{"compound": "vacant O site in low-density amorphous InGaZnO4 (mass density 5.24 g/cm³)", "system": "168-atom sample no. 3", "method": "HSE06 + transition-state theory with r²SCAN prefactors", "remark": "a learned potential made the glass; not checked against measurements; corrected for the glass's own relaxation", "log10 of the defect diffusion coefficient in cm²/s for charge state +2 at 100 °C": -24.1, "log10 of the defect diffusion coefficient in cm²/s for charge state +2 at 200 °C": -18.8, "log10 of the defect diffusion coefficient in cm²/s for charge state +2 at 300 °C": -15.3, "log10 of the defect diffusion coefficient in cm²/s for charge state +2 at 400 °C": -13.0}